Within r²SCAN with half a core hole, an O atom (neighbours Ga at 1.82 Å (which has 4 O), Ga at 1.89 Å (4 O), In at 2.24 Å (6 O); 1.53 Å from the defect) at an O vacancy (charge +2; the missing O was bonded to 2 Ga and 1 Zn; nearest metals Ga at 1.9 Å, Ga at 2.0 Å, Zn at 2.7 Å, Zn at 2.8 Å and Zn at 3.2 Å) in amorphous InGaZnO4 (cooled at 3 K/ps) (1 eV broadening, energy scale calibrated to ZnO's measured peak) (remark: not checked against measurements; a learned potential made the glass) is found to have an oxygen K-edge photoabsorption cross section at peak 1 of 4 of 1.23 Mb, a cross section at the 2nd of 4 maxima in the O K-edge NEXAFS of 0.93 Mb, an O K-edge NEXAFS cross section at the 3rd of 4 maxima of 0.89 Mb and an oxygen K-edge X-ray absorption cross section at peak 4 of 4 of 0.47 Mb.